* TiPtSe4 (P-3m1): DFT-LDA ΔEf -0.8 eV per atom
* tetragonal EuMoCoP₂ (I4̄m2), on the lattice of EuFeCoP2: PBEsol+SOC DOS within ~0.2 eV of EF 1.229 states/eV per atom, largest on-site spin moment 6.405 μB, magnitude of the largest atomic orbital magnetic moment 0.318 μB
* rhombohedral In₂Al₂P₃As (R3m), +3% biaxial strain in the (0001) plane, other dimensions held: DD-r²SCANH computed Eg (direct) 1.645 eV
* trigonal In₄Ga₂N₃As₃ (P3m1): PET-OMAD-S (machine-learned potential) elastic constant C44 23.09 GPa, Hill-averaged Poisson ratio 0.359, empirical Vickers hardness estimate 3.774 GPa, polycrystalline P-wave velocity 4.319 km/s, transverse sound velocity vt of the polycrystalline aggregate 2.025 km/s, ΘD (elastic) 251.5 K
* hexagonal Ru₃Ir (P6̄m2): DFT (PBEsol) ρ0λ within the basal plane 5.032 10⁻¹⁶ Ω m², bulk resistivity × MFP, c direction 5.707 10⁻¹⁶ Ω m², total energy with respect to the P63/mmc structure 24.71 meV atom⁻¹
* Sc2ZrIn (P4/mmm): DFT (r2SCAN) DOS within ~0.4 eV of EF 0.885 states/eV per atom
* cubic MgRhPtAl (F4̄3m): OFR2 DOS within ~0.2 eV of EF 0.466 states/eV per atom, ⟨vF⟩ 4.645 10⁵ m/s
* hexagonal In₂AlP₃ (P6₃mc): DFT (r2SCAN) volumetric mass density 4.042 g/cm³, nearest-neighbor distance averaged over all atoms 2.460 Å, lattice parameter a 4.063 Å, c 20.09 Å, average of the 4 shortest interatomic distances from the P site 2.497 Å
* Mo2CuRh (Pmm2): vdW-DF2 (remark: doubtful: it includes the strain energy of another functional's geometry) ΔEf 0.2 eV per atom
* Ta3Co (P4/mmm): hybrid DFT (HSE06) computed band gap 0.0 eV
* Mg5ZnS2Te4 (Cm): DFT (PBEsol) volume 28 Å^3/atom
* K2PdO3 (C2/m): DFT (r2SCAN) (remark: doubtful) direction-averaged hole mass mh (harmonic mean) 1.902 m_0
* rhombohedral HgMg₃S₂Te₂ (R3m): hybrid DFT (HSE06) computed Eg (direct) 1.038 eV, direction-averaged hole mass mh (harmonic mean) 0.279 m_0
* trigonal Sn₂PtSe₆ (P3̄1m), -0.75% biaxial strain in the (0001) plane: DFT-LDA (remark: without LO-TO splitting) maximum zone-center phonon frequency (no LO-TO splitting) 237 cm⁻¹
* orthorhombic CaAu (Cmcm): r²SCAN+SOC volume 25 Å^3/atom
* TaNbCo2Ge2 (P-4m2): PBEsol+DMFT computed band gap 1.0 eV